First-principles data

## amorphous HfO2 with 6.7 F per nm², etch step *HfF5 + *O + HF(g) + H2O(g) → *HfF5-F + *O-H + H2O(g) (HF splitting its H-F bond over HfF5 and O, with H2O as the proton's relay), at a site where one Hf atom starts bonded to F at 1.89, F at 2.06, F at 2.09, F at 2.15, F at 2.16, O at 1.96 Å, 1.19 nm² cell
r²SCAN+rVV10 results
remark: one patch of a glass that a learned potential made; one site of one small amorphous model; the surface is metastable, as it has a lower form
zero-point correction to the co-adsorption energy of both molecules before reaction: 0.19 eV
zero-point correction to the reaction energy (from the separated reactants to the separated products): 0.08 eV

## silicon (100)-(2×1) with a single hydrogen on each dimer atom, etch step (*Si)2(*SiH)SiF + HF(g) + H2O(g) → (*Si)(*SiH)SiF2 + *SiH + H2O(g) (HF breaking the Si-Si back bond, with H2O as the proton's relay), 1.18 nm² surface cell
r²SCAN+rVV10 results
zero-point correction to the co-adsorption energy of both molecules before reaction: 0.17 eV
zero-point correction to the reaction energy (from the separated reactants to the separated products): 0.02 eV

## amorphous Si3N4 with 4.3 NH2 and 4.3 NH per nm², etch step (*N)3Si(NH2) + HF(g) + HF(g) → (*N)2SiF(NH2) + *NH + HF(g) (HF breaking the Si-N back bond, with a second HF as the proton's relay), initial d(Si–N) = 1.73, 1.73, 1.79, 1.79 Å at one Si site, 1.16 nm² supercell
r²SCAN+rVV10 results
remark: one patch of a glass that a learned potential made; one site of one small amorphous model; the surface is metastable, as it has a lower form
zero-point correction to the co-adsorption energy of both molecules before reaction: 0.17 eV

## amorphous InGaZnO₄ (6.9 OH/nm²), etch step *Ga + *OH + HCl(g) + H2O(g) → *Ga-Cl + H2O(g) + H2O(g) (HCl turning OH into H2O, with H2O as the proton's relay, with its Cl going to Ga), 1.16 nm² surface cell
r²SCAN+rVV10 results
remark: one patch of a glass that a learned potential made; the surface is metastable, as it has a lower form
zero-point correction to the co-adsorption energy of both molecules before reaction: 0.14 eV
zero-point correction to the reaction energy (from the separated reactants to the separated products): 0.05 eV